DFT results

## wurtzite AlN containing 16.7 at.% yttrium relative to total cations, (0001) film, +3% epitaxial strain, one Al40Y8N48 SQS supercell
LDA results
remark: the same calculation in r2SCAN+rVV10 missed its lab check
ε_xx^∞ (x ⊥ c): 5.12
electronic contribution-only relative permittivity ε_∞,33, 3 ∥ c: 5.28